DFT-r2SCAN predicts that monoclinic (P21/c) Hf0.5Zr0.5O2 (clamped to the polar phase's (001) plane at +2% biaxial strain, in its own lowest orientation, one quasi-random Hf16Zr16O64 cell) (remark: not checked against measurements) has a relative energy with respect to the ferroelectric Pca2_1 film of -87.9 meV per formula unit.
rev-vdW-DF2 gives Ir(CH2CCH2)(CO)3(ads) → Ir(CO)3(ads) + CH2CCH2(ads) on Ir(111) (remark: this method missed its lab check; a lower path, on which other bonds change too, may exist) a forward activation barrier from the adsorbed reactant of 0.92 eV.
optB88-vdW//r2SCAN+rVV10 gives the reaction MoCp2H2 → MoH(C5H5)2* + H* (MoCp2H2 = bis(cyclopentadienyl)dihydridomolybdenum) at a full inhibitor layer of acetylacetone (enol) (bound by Hacac → C5H7O2* + ½ H2; 3.3 per nm²) on bare Mo(110) (1.54 nm² cell) (remark: not checked against measurements; a structure isn't fully relaxed; the top may be a constrained point on the way into the layer) an ETS relative to the separated reactants of 5.24 eV and an ETS(inhibited) − ETS(uninhibited), each at its best site of 7.99 eV.
ωB97X-D3(BJ) predicts that the gas-phase ligand exchange Ni(acac)2 + AlCl3 → Ni(acac)Cl + Al(acac)Cl2 (acac: acetylacetonate) has an Al–Cl interatomic distance for the bond undergoing reaction in the second reactant of 2.07 Å, an Al-Cl Mayer BO (reacting bond, reactant 2) of 1.27 and a q_Hirshfeld(Al) in reactant 2 of 0.54 e.